* IrMg3O6 [R-3], Os(Ir) defect (site 2 of 2), sublattice concentration 1/4: r2SCAN (remark: not the ground state; doubtful: two programs disagree under PBEsol) M_tot per cell 9.014 μB, largest local spin magnetic moment μ_spin 1.327 μB
* Mg4NiZn [Fmmm], Au(Zn) defect, sublattice concentration 1/4: PET-OMAD-S (machine-learned potential) substitutional energy -1.20 eV
* CV2 [Pbcn], (001) surface, 10.0 Å thick layer: r2SCAN density of states N(E) averaged over approximately EF ± 0.2 eV 0.448 states/eV per atom
* Ag2Al4CuIr [P3m1], neutral Ag(Al) defect (next to 3 Ir), supercell size: 32 atoms: r2SCAN density of states N(E) averaged over approximately EF ± 0.4 eV 0.250 states/eV per atom
* Sb2ScY, film, in (001) orientation,, approximately 8 Å thick, {110} in cubic notation, with phosphorus replacing the outermost antimony: HSEsol valence band maximum below the vacuum level 3.70 eV
* GePd2Sc2 [C2/c], (110) surface, 9.5 Å thick layer: SG4 (remark: doubtful: it includes the strain energy of another functional's geometry) surface formation energy 1.69 J/m^2
* IrPt8 [I4/mmm], (100) surface, 8.3 Å film: vdW-DF-cx density of states N(E) averaged over approximately EF ± 0.2 eV 1.978 states/eV per atom
* Te4TiZr [P2/m], Fe(Ti) defect, sublattice concentration 1/4: HISS (remark: doubtful: the k-mesh, or the interpolation on it, may be too coarse) M_tot per cell 3.25 μB, largest local spin magnetic moment μ_spin 3.474 μB
* Se4SnTa2 [Imm2], (100) surface, 3.4 Å thick layer: PBEsol surface formation energy 0.91 J/m^2
* Cu2Ga2NiPdZr2 [P-4m2], neutral V(Cu) defect (8-fold site), supercell size: 32 atoms: PBEsol density of states N(E) averaged over approximately EF ± 0.4 eV 0.466 states/eV per atom
* rock-salt NbC [Fm-3m], In substituting for Nb, 1 in 16: HSE06 density of states N(E) averaged over approximately EF ± 0.4 eV 0.301 states/eV per atom
* Sr2IrPt3Ge4 [C222]: PBEsol density of states N(E) averaged over approximately EF ± 0.4 eV 0.445 states/eV per atom
* Co4FeNi [P3m1], (11-20) surface, 3.7 Å thick layer: PET-OMat-S (machine-learned potential) surface formation energy 2.49 J/m^2
* Nb4O15Pb2Sr3 [P3m1]: HSE06 volume per atom 13.4 Å^3/atom
* S2Se6Sn3Ta [P3m1], neutral S(Se) defect (site 5 of 6), 36-atom supercell, referenced to the pure elements: rev-vdW-DF2 (remark: doubtful: it includes the strain energy of another functional's geometry) ΔEf -0.35 eV
* Nb7Ti [I4/mmm], (100) surface, 11.5 Å thick layer: LDA work function Φ 4.75 eV